| Formula | Symmetry | System | Functional | Result | experiment |
|---|---|---|---|---|---|
| WO2 | Pbcn | - | DFT-HSE06 | density 11.05 g cm⁻³; ΔE vs. competing phases 64 meV/atom | WO2 (monoclinic, P21/c): density = 10.82 g/cm³ (X-ray density) |
| ZnAl3O5 | P-1 | - | DFT-r2SCAN | density 4.46 g cm⁻³; ΔE vs. competing phases 86 meV/atom; cohesive energy (E_coh) 5.82 eV per atom; DOS at EF 0.02 per eV per atom | - |
| GaSnSbSe5 | C2/m | - | r²SCAN+rVV10 | density 5.14 g cm⁻³; ΔE vs. competing phases 128 meV/atom; cohesive energy (E_coh) 3.20 eV per atom | - |
| Zr2MoMn2Fe | Cmcm | - | DFT-r2SCAN | density 7.53 g cm⁻³; ΔE vs. competing phases 59 meV/atom; cohesive energy (E_coh) 4.80 eV per atom; DOS at EF 0.93 per eV per atom | - |
| MnAl3Ge | Cmcm | - | DFT-r2SCAN | density 4.02 g cm⁻³; ΔE vs. competing phases 122 meV/atom; cohesive energy (E_coh) 3.63 eV per atom; DOS at EF 0.35 per eV per atom | - |
| Bi2Cu2O5 | Pna21 | - | r²SCAN+rVV10 | density 8.16 g cm⁻³; ΔE vs. competing phases 91 meV/atom; cohesive energy (E_coh) 4.10 eV per atom | - |
| Hf2Ir6B | Fm-3m | - | DFT-r2SCAN | density 19.39 g cm⁻³; ΔE vs. competing phases -133 meV/atom; cohesive energy (E_coh) 7.77 eV per atom; DOS at EF 0.34 per eV per atom | - |
| Hf2P3 | P63/mmc | ISPIN = 1 | r²SCAN+rVV10 | density 7.63 g cm⁻³; cohesive energy (E_coh) 5.81 eV per atom; DOS at EF 0.428 per eV per atom | - |
| RuNb2O5 | P-1 | - | DFT-r2SCAN | density 5.45 g cm⁻³; ΔE vs. competing phases 67 meV/atom; cohesive energy (E_coh) 6.63 eV per atom; DOS at EF 0.12 per eV per atom | - |
| Ta2S5 | Pm | - | r²SCAN+rVV10 | density 6.28 g cm⁻³; ΔE vs. competing phases 18 meV/atom; cohesive energy (E_coh) 5.63 eV per atom; DOS at EF 0.15 per eV per atom | - |
| CoPd2ZrO6 | Imma | - | r²SCAN+U | density 6.70 g cm⁻³; ΔE vs. competing phases 84 meV/atom | - |
| MgNi4S5 | P63/mmc | - | r²SCAN+rVV10 | density 4.77 g cm⁻³; ΔE vs. competing phases 39 meV/atom; cohesive energy (E_coh) 4.39 eV per atom | - |
| Cu2FeRh3O7 | R3m | - | r²SCAN+U | density 6.72 g cm⁻³; ΔE vs. competing phases 28 meV/atom | - |
| BaSr5O6 | C2/m | - | DFT-r2SCAN | density 5.20 g cm⁻³; ΔE vs. competing phases 16 meV/atom; cohesive energy (E_coh) 5.26 eV per atom | - |
| ZrNbMn2B8 | P2/m | - | DFT-r2SCAN | density 6.04 g cm⁻³; ΔE vs. competing phases 64 meV/atom; cohesive energy (E_coh) 6.25 eV per atom; DOS at EF 0.29 per eV per atom | - |
| BaZnSb2O5 | I-4c2 | - | DFT-r2SCAN | density 4.99 g cm⁻³; ΔE vs. competing phases 72 meV/atom; cohesive energy (E_coh) 4.37 eV per atom | - |
| Na2Cd2OTe2 | I4/mmm | - | DFT-r2SCAN | density 5.48 g cm⁻³; ΔE vs. competing phases 42 meV/atom; cohesive energy (E_coh) 2.63 eV per atom | - |
| K4Na2Co2O5 | P42/mnm | - | r²SCAN+U | density 2.81 g cm⁻³; ΔE vs. competing phases 56 meV/atom | - |
| FeMoO4 | Pnc2 | - | r²SCAN+U | density 5.56 g cm⁻³; ΔE vs. competing phases 41 meV/atom | FeMoO4 (β (MnMoO4 type, monoclinic), C2/m): density = 4.368 g/cm³ (X-ray density) |
| CuNiF6 | P-1 | - | r²SCAN+U | density 4.55 g cm⁻³; ΔE vs. competing phases 27 meV/atom | - |
| NbSn2Bi | P-1 | - | r²SCAN+rVV10 | density 8.97 g cm⁻³; ΔE vs. competing phases 42 meV/atom; cohesive energy (E_coh) 4.14 eV per atom; DOS at EF 0.41 per eV per atom | - |
| Ca3Ni4 | P-6m2 | - | DFT-r2SCAN | density 4.19 g cm⁻³; ΔE vs. competing phases 83 meV/atom; cohesive energy (E_coh) 3.59 eV per atom; DOS at EF 0.90 per eV per atom | - |
| Bi2SiSe5 | P21/c | - | r²SCAN+rVV10 | density 5.95 g cm⁻³; ΔE vs. competing phases 99 meV/atom; cohesive energy (E_coh) 3.29 eV per atom | - |
| VCu2Zn | P4/mmm | - | DFT-r2SCAN | density 8.01 g cm⁻³; ΔE vs. competing phases 10 meV/atom; cohesive energy (E_coh) 3.54 eV per atom; DOS at EF 0.41 per eV per atom | - |